DFT results

A substitutional Cd impurity at the Si site in 4H-SiC (4H phase, 1×10²⁰ cm⁻³ defects on Si h sites, charge state -2, without free-carrier scattering) was studied in PBEsol (partly with r2SCAN force constants) + T-matrix and Boltzmann transport (remark: the same calculation in r2SCAN missed its lab check on dopants that give free carriers; the defect's scattering is probably a little low; from a small supercell, whose images affect the defect strongly), where its mean phonon relaxation rate due to defect scattering at 2 THz equals 1.6 ns⁻¹, its mean phonon relaxation rate due to defect scattering at 3 THz equals 30 ns⁻¹, its mean phonon relaxation rate due to defect scattering at 4 THz equals 690 ns⁻¹, its mean phonon relaxation rate due to defect scattering at 6 THz equals 64 ns⁻¹, its mean phonon relaxation rate due to defect scattering at 8 THz equals 81 ns⁻¹ and its mean phonon relaxation rate due to defect scattering at 12 THz equals 91 ns⁻¹.